Calculated properties

With DFT (LDA), we obtain for B2 NiAl (under +4.5% shear between [110] and [001]) a lowest q = 0 optical phonon frequency ν$_{opt}$ (minus sign if imaginary) of 277.9 cm-1.
Calculations on Y$_{2}$CuAgSn in Amm2 (at 2 GPa) with hybrid DFT (HSE06) yield a lowest q = 0 optical phonon frequency ν$_{opt}$ (minus sign if imaginary) of 72.64 cm-1.